DFT results

Crystal; Case; Functional; Remark; Result
the reaction MoCp(CO)2(NO)* → Mo(cyclo[CCHCHCHCH])(CO)2(NO)* + H* on Mo(110) precovered with 11.4 O per nm²; 1.75 nm² cell; harmonic transition-state theory on optB88-vdW//rev-vdW-DF2; "the same calculation in rev-vdW-DF2 missed its lab check on clean surfaces' barriers; the layer has a lower arrangement that the search missed; the layer rearranges into a higher form than its reference, and a lower one may exist; may be too fast, as any rise to the separated fragments isn't counted"; base-10 logarithm of the reaction probability per incident gas molecule at 300 °C, if not blocked by the layer 0.0
Si2N2O (amorphous, surface groups per nm²: 1.7 NH2, 3.4 OH, 3.4 NH); "etch step (*O)SiF3 + HF(g) → *OH + SiF4(g) (HF breaking the last Si-O back bond, with a neighbouring group of the surface as the proton's relay; once the site has reacted with 2 HF; the site also has a dative bond to *NH2), Si with initial-state bonds to F at 1.64, 1.64 and 1.67 Å, to N at 1.74 Å and to O at 1.77 Å, 1.77 Å bond cleaving, in a 1.18 nm² cell"; r²SCAN+rVV10; "its edge-sharing tetrahedra may be unusually reactive; one patch of a glass that a learned potential made; one site of one small amorphous model; other bonds change too; the reference surface relaxed to a lower form; the surface is metastable, as it has a lower form"; "new N-H bond length in the product 1.02 Å; new O-H bond length in the product 1.00 Å"
α-cristobalite SiO2(101) with a single-silanol density of 4.9 nm⁻²; band of the Hf-O stretch of O bonded to Hf and Mg (one mode per cell) at the reacting site after the step Mg-O-H* + Hf(NMe2)4 → Mg-O-Hf(NMe2)3* + HNMe2 (earlier: MgCp2 binds at O-H and loses Cp as CpH, then H2O replaces the grafted group's Cp with OH, releasing CpH), cell area 1.6 nm²; rev-vdW-DF2; "such values missed their lab check in r2SCAN+rVV10; the product may have lower forms"; harmonic vibrational frequency 726 cm-1
In2O3 in the amorphous phase; O atom (bonded to 4 In at 2.16 to 2.38 Å), melt-quench model no. 6, without defects; r²SCAN with semicore states; "such values missed their lab check; a learned potential made the glass"; ¹⁷O quadrupolar coupling constant C_Q 2.77 MHz